ScRhCu₂ (space group I4/mmm, tetragonal) by DFT-r2SCAN -> CIELAB lightness 75, a* value 1, CIELAB b* -1, C* (CIELAB color) 1
Tb5NiPb3 (space group P63/mcm) by DFT-r2SCAN -> abs. cross section per particle volume (small sphere in water, 400–700 nm) 16 μm²/μm³, abs. cross section per particle volume (small sphere in water, 700–1350 nm) 6.4 μm²/μm³
ScNi₄Al₃ (space group R-3m, rhombohedral) by DFT-r2SCAN (remark: metallic, and in good metals electrons carry most of the heat) -> K/μ 2.25, longitudinal sound velocity 6.43 km/s, transverse acoustic velocity 3.40 km/s, Debye velocity 3.80 km/s, characteristic Debye temperature Θ 485 K, glass limit of κ_lat 1.4 W m⁻¹ K⁻¹
CsKNpCl₆ (space group P-31c, trigonal) by r²SCAN+U -> average Bader volume of Cs 40.9 Å³, average Bader volume of K 22.7 Å³, average Bader volume of Np 18.4 Å³, average Bader volume of Cl 35.9 Å³